DFT results

With DFT (r2SCAN), we obtain for orthorhombic NbCoGe (#62) a volume of 13.9 Å³/atom.

Calculations on tetragonal Co3Pt2Al (#123) with MACE-MPA-0 (machine-learned potential) yield a volume of 13.0 Å³/atom.

Calculations on orthorhombic Nb3FeCu (#69) with DFT-PBEsol yield a volume of 15.5 Å³/atom.

Calculations on tetragonal Ba2SO (#115) with DFT-PBEsol yield a volume of 32.5 Å³/atom.

Calculations on monoclinic BiSbSi2O7 (#5) with BEEF-vdW yield a volume of 14.2 Å³/atom.

Calculations on monoclinic TiPt3CuAg (#6) with hybrid DFT (HSE06) yield a volume of 14.9 Å³/atom.

With SevenNet-0 (machine-learned potential), we obtain for rhombohedral PdAu8Zn6 (#148) a volume of 17.8 Å³/atom.

With PET-OMat-S (machine-learned potential), we obtain for monoclinic ordered InP0.5Sb0.5 (#8) a volume of 31.1 Å³/atom.